r2SCAN meta-GGA predicts that RuSn2 in I4/mcm has a second-highest principal plasma energy divided by the highest of 1, a solar absorptance of a flat surface of 45 %, a visible light transmission (VLT) at 10 nm film thickness of 40 %, a LSPR quality factor −ε′/ε″ (λ = 633 nm) of 0.00, an optical reflectivity at a wavelength of 633 nm of 44 % and a polarization-dependent reflectance difference (633 nm) of 13 points.